With HISS, we obtain for the Pd₃In(311) surface (space group Pm3̄m, #221) (film thickness 3.6 Å) a computed bandgap of 0.00 eV. With hybrid DFT (HSE06), we obtain for the LaNiGa(112̄0) surface (space group P6₃/mmc, #194) (film thickness 4.3 Å) a computed bandgap of 0.00 eV. With BLYP, we obtain for TiZr₂Ga₂ (space group P4/mbm, #127) a computed bandgap of 0.00 eV. Calculations on the HfZrBi(010) surface (space group Pnma, #62) (film thickness 7.8 Å) with DFT (r2SCAN) yield a computed bandgap of 0.00 eV. Calculations on ScGaAlP₃ (space group C222, #21) with DFT-PBEsol yield a computed bandgap of 1.32 eV. With PBEsol+DMFT, we obtain for Mg2NiS3O (space group Amm2) a computed bandgap of 0.00 eV. Calculations on the Li₂HgSiSe₄(100) surface (space group I4̄2m, #121) (film thickness 11.4 Å) with hybrid DFT (HSE06) yield a computed bandgap of 2.10 eV. With HISS, we obtain for the ZrTa₂(101̄0) surface (space group P6₃/mmc, #194) (film thickness 4.8 Å) a computed bandgap of 0.00 eV. Calculations on CaSb₂O₄ (space group C2/m, #12) with hybrid DFT (HSE06) yield a computed bandgap of 3.16 eV. With hybrid DFT (HSE06), we obtain for the RuPd₂NiGe₂(001) surface (space group P4₂/nmc, #137) (film thickness 6.4 Å) a computed bandgap of 0.00 eV. Calculations on the MnAu₃(100) surface (space group I4/mmm, #139) (film thickness 8.0 Å) with BEEF-vdW yield a computed bandgap of 0.00 eV. With DFT-PBEsol, we obtain for the Ru₄Rh₃(0001) surface (space group P6₃/m, #176) (film thickness 6.4 Å) a computed bandgap of 0.00 eV.